First-principles data

Compound	Symmetry	Case	Theory	Remark	Maximum zone-center phonon frequency (no LO-TO splitting) [1/cm]
tetragonal In2WO6	P42/mnm	-1% equibiaxial strain in (001)	DFT (PBE)	without LO-TO splitting	812
tetragonal NbNi9Ga2	P4/mmm	-	PET-OMat-S (machine-learned potential)	without LO-TO splitting	273
tetragonal TiWCoAl5	P4/mmm	-	DFT (PBE)	without LO-TO splitting	375
trigonal In3GaSe3S	P3m1	+1.6% equibiaxial strain in (0001)	PET-OMAD-S+D3(BJ) (machine-learned potential)	without LO-TO splitting	276
trigonal Al3SbAs2	P3m1	-	DFT (PBEsol)	without LO-TO splitting	368
rhombohedral ScLuAlInO6	R3	-	SevenNet-0 (machine-learned potential)	without LO-TO splitting	617
ZrNCl	-	sheet, -1.2% biaxial strain in its plane	CHGNet 0.3.0 (machine-learned potential)	without LO-TO splitting	462
θ-tantalum(III) nitride	-	uniaxial strain ∥ [1-100]: +1.6%	MACE-MPA-0 (machine-learned potential)	without LO-TO splitting	436